At the DFT-HSE06 level, the (010) surface of AgAlTe2 in Pmn21 (8.8 Å film) shows a calculated bandgap energy of 1.32 eV. Measurements on bulk AgAlTe2 (chalcopyrite, I-42d) find a band gap of 2.27 eV (300 K).
According to DFT-HSE06, the (11-20) surface of CaZrP2 in R3m (7.6 Å film) has a calculated bandgap energy of 0.64 eV.